First-principles data

PBEsol gives ZrTi9Ge6 in Amm2 (+1.6% biaxial strain in the (010) plane) a unit-cell parameter a of 5.261 Å, a lattice parameter b of 13.12 Å, a lattice constant c of 7.579 Å, a crystallographic density D_x of 6.079 g/cc, an average distance from each atom to its closest neighbor of 2.602 Å and a minimum first-shell coordination distance d_min of Zr of 2.651 Å. mBJ gives Ga2AlAs2Sb in P3m1 (uniaxial strain ε = +1.5% along [11-20]) a calculated electronic band gap of 0.5 eV.